DFT results

Calculations on Mg on the Ba site (Mg_Ba) in orthorhombic MgBaO₂ [Cmcm, no. 63] (at the chemical potential limit most favorable to the defect) with r2SCAN with HSE06 band edges yield a formation energy with Fermi level in mid gap of 2.03 eV.
Calculations on substitutional Mg on the Sc site (Mg_Sc) in zircon VScO₄ (at the chemical potential limit most favorable to the defect) with r2SCAN with HSE06 band edges yield a formation energy with Fermi level in mid gap of 1.06 eV.
Calculations on Al on C's site in Al4CO4 [Cmc21] (in the growth that favours it most) with r2SCAN with HSE06 band edges (remark: further charges may be stable) yield a formation energy with Fermi level in mid gap of 5.97 eV.
Calculations on Al on Ga's site in GaAl7N8 [Cm] (in the growth that favours it most) with r2SCAN with HSE06 band edges yield a formation energy with Fermi level in mid gap of -0.10 eV.